Calculated properties

| compound | space group | case | functional | result |
|---|---|---|---|---|
| GeSi4 | Cm | - | PBE | mean Ge-site bond distance (CN = 4) 2.417 angstrom |
| AgO4I | I-42m | +2% biaxial strain in the (001) plane, other dimensions held | PBE+D3(BJ) | theoretical E_g (direct) 0.748 eV |